DFT results

crystal & system & theory & remark & transition level above valence band of amorphous Al2O3 (+1/-1) [eV] \\
\hline
V_O–F complex near the a-Al$_{2}$O$_{3}$/a-SiO$_{2}$ interface & depth in a-SiO$_{2}$ = 0.5 Å, relative to interface 1 & HISS & one site in one model; includes a wider rearrangement of the stack; the same calculation in HSE06 missed its lab check & 5.04 \\